Simulation summary

PBEsol run on InGa3Al2Sb6 (space group P3m1) finished: shear modulus (Hill average) = 26.61 GPa, Young's modulus (Hill average) = 67.73 GPa, elastic constant C11 = 88.18 GPa, elastic constant C12 = 34.58 GPa, elastic constant C13 = 24.33 GPa, elastic constant C33 = 104.0 GPa
PBEsol0 run on hexagonal KGaSi (space group P-6m2, #187) finished: calculated smallest direct gap = 1.571 eV